Crystal & Symmetry & Case & Functional & Remark & Result \\
\hline
TiB2 & P6/mmm & C migration by the interstitial mechanism, at the highest saddle for diffusion within the (001) plane, C next to 2 B and 3 Ti & DFT (r2SCAN) & rough, from a coarse k-mesh & V$_{rel}$ 9.4 Å³ \\
monoclinic Ga$_{2}$O$_{3}$ & - & pair made of Ga-site Ge and O-site C, charge 0, at a 3-fold site of O and a 4-fold site of Ga, C1 symmetry, local vibrational mode: the 2nd highest of 2 & HSE06 at r2SCAN's lattice & its lab check passed, but had no case like this; may lie within the host's longitudinal optical band & harm. freq. 855 cm^-1 \\
clean β-Si$_{3}$N$_{4}$(0001) surface & - & F atom (in BF2; bonded to B, and to Si of the surface) of reacted BF3 (split into BF2 (on N and Si) and F (on Si)), at a coverage of 0.67/nm² & HSE06 ΔSCF on r2SCAN+rVV10 geometries & not checked against measurements; the surface is metastable, as it has a lower form; other products may be lower & F 1s binding energy shift relative to F bonded to B in gas-phase BF$_{3}$ -0.14 eV \\
free-standing rutile (P42/mnm) GeO$_{2}$(110) slab with 4 cation layers & - & 2×1 supercell, 2 NH$_{3}$ adsorbed on each surface per 36 Å² cell & r2SCAN+rVV10 & not checked against measurements & average Bader charge per cation in cation layer 1 from each surface, both sides averaged 2.54 e; average Bader charge per cation in cation layer 2 from each surface, both sides averaged 2.59 e \\
regular Hf atom (as a self-trapping site) near the interface of HfO2/SiO2 on Si(110) & - & interface 3 (2nd SiO$_{2}$/HfO$_{2}$) + 1.8 Å into a-HfO$_{2}$, site with 5 bonded O & TASK & one site in one model; shallow levels aren't counted & stable charge state throughout the Si band gap 0.00 e \\
hydroxylated monoclinic HfO2(-111), with 2.3 terminal OH, 2.3 bridging OH and 2.3 H2O per nm² & - & N atom (in C6H18N3Zr; bonded to 2 C and Zr; one of 2 alike) of the adsorbed product of the step O-H* + Zr(NMe2)4 → O-Zr(NMe2)3* + HNMe2, coverage 0.76 per nm² & HSE06 ΔSCF on r2SCAN+rVV10 geometries & not checked against measurements; the product may have lower forms & N 1s core-level shift relative to N bonded to 2 C and Zr in gas-phase Zr(NMe2)4 -0.31 eV \\
hydrolysis of the Si–O bond in the SiGe cluster model SiH(GeH$_{3}$)$_{2}$-OH by H2O in aqueous solution & - & extra explicit H2O: 3, medium: pure water, mechanism: associative & PBE0-D3(BJ)/SMD//B3LYP-D4 & this method missed its lab check & ΔG‡(25 °C, largest rise from reactants or any earlier minimum) 82.4 kJ/mol; common logarithm of the transition-state theory (TST) rate per bond per second in pure water at 25 °C -1.6 \\
WC-type NTa & - & V$_\text{Ta}$-mediated Ag$_\text{Ta}$ diffusion, path: the lowest for long-range travel within one plane & RPBE & not checked against measurements & migration barrier E$_{m}$ 2.96 eV; migration volume ΔV$_{m}$ = ∂E$_{m}$/∂P 0.5 Å³; slope of migration energy vs. tensile biaxial strain in the (001) plane -60 meV/%; (∂E$_{m}$/∂ε)_min over orientations, uniaxial stress along [100], tension positive -73 meV/%; highest change in migration barrier per unit tensile strain over all orientations, uniaxial stress along [100] 73 meV/% \\